DFT results

PBEsol ΔSCF on r2SCAN+rVV10 geometries predicts that a surface Ge atom (bonded to 3 Ge, and to Zr of the adsorbate; 0.4 Å below the adsorbate-free surface's top heavy atom) beside the adsorbed product of the step ZrCp(NMe2)3 → Zr(C5H5)(NMe2)2* + NMe2* on bare Ge(100), with buckled dimers (p(2×2)) (coverage 0.78 per nm²) (remark: its lab check passed, but had no case like this; a 3p hole stands in for the 3d one; the product may have lower forms) has a core-level Ge 3d5/2 binding energy (from the vacuum level of the adsorbate-free surface, calibrated to one measured line) of 33.54 eV and a core-level Ge 3d5/2 binding-energy shift (relative to the substrate's own line) of -0.28 eV. PBEsol on HSE06 geometries predicts that a complex of a P-on-In antisite and a Si dopant on an In site in cubic InP [F-43m, No. 216] (charge +2, spin 1/2, about Cs symmetry, nucleus: In with 4 P at 2.54 to 2.62 Å, 2.62 Å from the atom with the most spin, mean of 2 alike) has a net spin on the atom (in its Voronoi cell) of 0.007 electrons. DFT (r2SCAN) predicts that a single NbOI2-type layer of TaOBrI placed with Br at the top and I at the bottom (structural relaxation initialized in a polar state) (remark: not checked against measurements; it has no polar well) has a valence band maximum relative to the vacuum above of -5.755 eV and a conduction band minimum relative to the vacuum above of -4.571 eV. RPBE//rev-vdW-DF2 predicts that atomic I adsorbed on Si-terminated CoSi2(111) precovered with 1.3 iPr-amd per nm² (1.49 nm² cell, iPr-amd: N,N'-diisopropylacetamidinate) (remark: the same calculation in rev-vdW-DF2 missed its lab check on clean surfaces) has an adsorption energy (negative if bound) of -1.77 eV. DFT (PBEsol) predicts that perovskite-type NaTaO3 (single-domain P21/c phase at 0 K, (111) thin film with +2% in-plane biaxial strain, axes a_pc ≤ b_pc ≤ c_pc, strain held fixed) (remark: the same calculation in r2SCAN+rVV10 missed its lab check; a very soft mode makes the permittivity uncertain normal to the film; the soft mode is very sensitive to the pseudopotentials) has a mean static permittivity of 560, a static permittivity normal to the film of 292, a static permittivity along a of 473, a static permittivity along b of 473 and a static permittivity along c of 750. r2SCAN on HSE06 geometries gives a Rh dopant on an In site in bixbyite In2O3 (charge +1, spin 1/2, on the In site with 6 O at a mean 2.18 Å, about Ci symmetry, nucleus: O with 4 In at 2.13 to 2.23 Å, 4.07 Å from the atom with the most spin, mean of 2 alike) (remark: in a test radical the isotropic part was over 25% off the all-electron value) an isotropic ¹⁷O hyperfine coupling a of -2.52 MHz and an axial ¹⁷O hyperfine coupling b (A∥ = a + 2b) of -2.06 MHz. ωB97M-V/SMD//B3LYP-D4 predicts that the breaking of the Ge-O bond in a cluster model of SiGe oxide, Ge(OH)3-OSiH3, on reaction with H3PO4 in the aqueous phase (no further explicit waters, etchant at 1 mol/L, associative path) (remark: this method missed its lab check) has a gas-phase electronic part of the Gibbs energy barrier at 25 °C of -87.9 kJ/mol, a continuum solvation part of the Gibbs energy barrier at 25 °C of 73.9 kJ/mol, a zero-point part of the Gibbs energy barrier at 25 °C of 0.8 kJ/mol, a thermal enthalpy part of the Gibbs energy barrier at 25 °C of -3.3 kJ/mol and an entropic (-TΔS) part of the Gibbs energy barrier at 25 °C of 60.6 kJ/mol. r2SCAN+rVV10 predicts that the ligand transfer F* + HI → I* + HF, which hands I to a top Al atom (originally bonded to 4 F and 2 O) on AlOF in amorphous form (lateral cell area of 1.39 nm²) (remark: one site of one small amorphous model; the starting site has a lower form) has a length of the new I-Al bond in the product of 2.98 Å. LAK on r2SCAN geometries gives InAlP2:Mg (P-4m2, 12.5% of Al sites, [Mg] = 1.4×10²¹ cm⁻³) (ordered alloy, neutral dopants in a periodic supercell, undoped r2SCAN lattice parameters, without SOC) (remark: not checked against measurements) a band velocity relative to the undoped band's (corrected for the array's band folding, at the Fermi surface) of 0.95, a spectral weight kept by the unfolded band (at the Fermi surface) of 80 %, a share of the band on Mg (at the Fermi surface) of 0.9 % and a share of the band on the replaced atom before doping (at the Fermi surface) of 0.7 %. rev-vdW-DF2 predicts that N2H4 adsorbed on bare Ti-terminated TiN(111) (not dissociated, surface concentration 1.08E14 cm-2) (remark: the same calculation in r2SCAN+rVV10 missed its lab check; at best metastable, as a reacted form is lower in r2SCAN+rVV10) has an adsorption energy (negative if bound) of -1.78 eV. r2SCAN on r2SCAN+rVV10 geometries predicts that intact adsorbed ZnEt2 on surface-fluorinated (-111)-oriented monoclinic HfO2 (fluorine areal density 18.3 nm⁻²) (surface coverage 0.76 nm⁻²) (remark: the surface is metastable, as it has a lower form; a bond of the surface opens) has a shift of the vacuum level by the adsorbate (relative to the adsorbate-free surface) of -0.32 eV. PBEsol ΔSCF on HSE06 geometries predicts that an O atom (bonded to 1 H at 1.00 Å, 1 Al at 1.84 Å and 1 Ga at 1.93 Å; bonded to the added H; 0.8 Å into the amorphous Al2O3 from the interface at the Ga face (0001) of GaN) at an O vacancy with added 2 H (charge +4; 1.7 Å into the amorphous Al2O3 from the interface at the Ga face (0001) of GaN) in a stack of Al2O3/GaN(0001) interface (remark: atoms' shifts narrowly missed their lab check; one small model of the interface; the glass has partly ordered; includes a wider rearrangement of the stack; the passivant doesn't stay bonded at the defect) has a core-level O 1s binding-energy shift (relative to the mean line inside the amorphous Al2O3 without the defect) of 2.05 eV, an initial-state part of the O 1s shift (relative to the mean line inside the amorphous Al2O3 without the defect) of 2.35 eV and a final-state (screening) part of the O 1s shift (relative to the mean line inside the amorphous Al2O3 without the defect) of -0.30 eV.